Simulation summary

When germanium on the scandium site in monoclinic Sr₂Sc₂O₅ (C2/m, monoclinic) is calculated with r²SCAN, against HSE06's band edges, the donor CTL below the CB minimum is 1.60 eV, the acceptor level position above Ev is 3.66 eV and the deepest defect level measured from the nearest band edge is 1.60 eV. We ran r²SCAN on cubic Gd₃AlO (Pm3̄m, cubic) and found that its cell volume per atom is 21.9 Å³ per atom. When tetragonal AgCuCdGeSe₄ (I4̄, tetragonal) is calculated with r²SCAN+rVV10, the shear elastic modulus is 17 GPa and the Young's modulus (Y) is 48 GPa. We ran the study of a defect in HSE06 (with r²SCAN's lattice and size correction) on interstitial H in β-TaON (P21/c) and found that its HSE06 acceptor ionisation energy of the defect, measured from the top of the valence band is 2.88 eV, its deepest defect transition level measured from the nearer of the VBM and CBM (HSE06) is 0.28 eV, its HSE06 donor level of Hi below the conduction band minimum is 0.28 eV and its E_f(H_i⁺, EF = E_VBM) from HSE06 referenced to H₂(g) is -0.80 eV. When La11ScIn20O48 (F222) is calculated with HSE06, the cell volume per atom is 14.7 Å³ per atom. We ran HSE06 on KP3O8 (Pnma) and found that its calculated band gap is 7.12 eV. When triclinic CrTi₂O₅ (P1̄, triclinic) (face: (0 1 0)) is calculated with r²SCAN+U, the overpotential for the oxygen evolution reaction (OER) is 1.58 V, the free energy change from *OH to *O is 0.85 eV and the ΔG_OH* is -1.04 eV. We ran B3LYP on tetragonal Cu₇PdP₈N₁₆ (I4̄, tetragonal) and found that its ΔEf is -0.10 eV/atom. We ran r²SCAN+rVV10, against HSE06's band edges on Mn on In's site in In3AlAs4 (P-43m) and found that its acceptor level position above Ev is 0.30 eV, its deepest defect level measured from the nearest band edge is 0.30 eV, its defect emission peak energy is 0.58 eV and its classical capture barrier is 0.57 eV. When tetragonal PtSe (P4₂/m, tetragonal) is calculated with r²SCAN+rVV10, the volumetric mass density is 11.61 g/cm3 and the energy of cohesion is 4.77 eV/atom. We ran r²SCAN on trigonal La₃Ga₃Al₂SnO₁₄ (P321, trigonal) and found that its magnetic moment is 0.00 μ_B/atom. We ran r²SCAN+rVV10 on the (001) surface of Sc2TiN (Immm) and found that its surface energy is 1.42 J m-2. When monoclinic double perovskite Sr₂CaMoO₆ is calculated with HSE06, the magnetic moment is 0.00 μ_B/atom. We ran r²SCAN+U on a neutral missing oxygen atom in tetragonal ordered PbZr₀.₅Ti₀.₅O₃ (P4mm, tetragonal) and found that its change in net magnetic moment per vacancy is 0.00 μ_B. We ran the study of a defect (r²SCAN, against HSE06's band edges) on Cu on In's site in wurtzite InP (P63mc) and found that its mid-gap defect formation energy in the most favourable chemical-potential limit is 1.49 eV. We ran r²SCAN on orthorhombic TlAc₃O₆ (Cmc2₁, orthorhombic) and found that its ΔEf is -2.94 eV/atom. We ran r²SCAN on the (011) surface of monoclinic La₂NiPtO₆ (P2₁/c, monoclinic) (remark: may be polar) and found that its surface energy is 1.72 J m-2. We ran r²SCAN+rVV10 on the (111) surface of tetragonal LaPd₂Al₂ (P4/nmm, tetragonal) and found that its work function φ is 3.74 eV. When monoclinic Li₂Cd₃Cl₈ (C2/m, monoclinic) is calculated with HSE06, the calculated smallest direct gap is 5.10 eV. We ran the study of doping limits (r²SCAN, against HSE06's band edges) on orthorhombic In₄AlAs₃Se₃ (Pmm2, orthorhombic) and found that its p-type Fermi level limit above Ev is 0.37 eV, its CBM energy minus n-type Fermi-level pinning energy is -0.32 eV and its lower of the two doping limits, each measured into the gap from its band edge is -0.32 eV. When L12 MnPt₃ (Pm3̄m, cubic) is calculated with r²SCAN, the volumetric mass density is 17.79 g/cm3, the energy relative to competing phases is -40 meV/atom, the energy of cohesion is 5.56 eV/atom and the electronic density of states at the Fermi level N(EF) is 0.72 per eV per atom. We ran r²SCAN+rVV10 on hexagonal Ba₂RhCu (P6₃/mmc, hexagonal) and found that its average energy of a set of vacancies is 1.44 eV. When the (111) surface of monoclinic CaHo₂Te₂Se₂ (P2/m, monoclinic) is calculated with r²SCAN+rVV10, the surface energy is 0.49 J m-2. We ran r²SCAN on orthorhombic Pb₁₅BeZr₁₆O₄₈ (Imm2, orthorhombic) and found that its volumetric mass density is 7.69 g/cm3, its energy relative to competing phases is 76 meV/atom and its energy of cohesion is 6.13 eV/atom.